Crystal; Space group; System; Theory; Maximum atom-resolved spin moment [μ_B]
Cu2MoCl6; No. 146; 2D form, 1L nanosheet; HSE06+D3(BJ); 1.601